Computed values

## Ru2Al3 (I4/mmm), Os2Al3-type structure, in tension along [100], other stresses relaxed
r2SCAN results
true stress at 13.8% elongation: 24.0 GPa
true stress at 15% elongation: 22.7 GPa

## dissociative ionization of gaseous SnH3I into SnH2I + H⁺ + 2 e⁻ by electron impact
r2SCAN-D4//ωB97X-D3(BJ) results
remark: not checked against measurements
thermochemical reaction threshold ΔE(0 K): 16.56 eV